LiFePb2O6 [R3], neutral Pb_Fe, relative to the pure elements, supercell of 40 atoms
functional: PBEsol
E_form: 2.47 eV

Y9Al3N2 [P-3m1], neutral Al_Y (13-fold site), relative to the pure elements, supercell of 28 atoms
functional: HSE06
remark: doubtful: it includes the strain energy of another functional's geometry
E_form: 0.29 eV

Ca6LaTe8 [I4/mmm], neutral La interstitial, 30-atom cell, from the pure elements
functional: PBEsol
E_form: -4.59 eV

SnGe5Te6 [Pm], neutral V_Te (site 3 of 4), relative to the pure elements, supercell of 24 atoms
functional: WC
remark: doubtful: it includes the strain energy of another functional's geometry
E_form: 2.12 eV

AuAg2GeSe4 [I-4], neutral He_i, relative to the pure elements, supercell of 32 atoms
functional: PBEsol
E_form: 0.61 eV

LuSb2O4Cl [P4/mmm, No. 123], neutral Sb antisite on the Lu site, 32 atoms per supercell, pure elements as reference
functional: PBEsol
E_form: 7.00 eV

Au4In4Bi3Sb [Cm], neutral In interstitial, 36-atom cell, from the pure elements
functional: r2SCAN
remark: doubtful: it includes the strain energy of another functional's geometry
E_form: 1.66 eV

Ag6InAl [R-3], neutral In interstitial, 32-atom cell, from the pure elements
functional: r²SCAN+SOC
E_form: 0.08 eV

SiGeO4 [Cmmm], neutral V_Ge, relative to the pure elements, supercell of 24 atoms
functional: SevenNet-l3i5 (machine-learned potential)
E_form: 10.88 eV

Ca2HfIr3 [P63/mmc], neutral Hf_Ir, relative to the pure elements, supercell of 36 atoms
functional: vdW-DF-cx
remark: doubtful: it includes the strain energy of another functional's geometry
E_form: 1.57 eV

CsAgC2 [P42/mmc], neutral O_i, relative to the pure elements, supercell of 32 atoms
functional: PBEsol
E_form: -1.83 eV

InAl2As2Sb [P3m1], neutral V_Sb (next to 1 Al and 3 In), relative to the pure elements, supercell of 48 atoms
functional: PET-OMat-S (machine-learned potential)
E_form: 0.63 eV